First-principles data

MgZr₃N (space group Pmmm), ε_biax = -1.2% in the (100) plane
functional: optB88-vdW
density of states within about 0.2 eV of the Fermi level: 0.557 states/eV per atom